{"formula": "Zn2La2CuAgP4", "sg": "Cm", "xc": "r2SCAN meta-GGA", "E_f [eV atom⁻¹]": -0.87}
{"formula": "TaS2 (tantalum disulfide)", "sg": "R-3m, No. 166", "xc": "rVV10", "density of states N(E) averaged over approximately E_F ± 0.2 eV [states/eV per atom]": 0.545, "mean Fermi speed [10⁵ m/s]": 4.911}